VWTaO6 in #102 by PBEsol (remark: not the ground state; doubtful) → energy of formation -2.38 eV per atom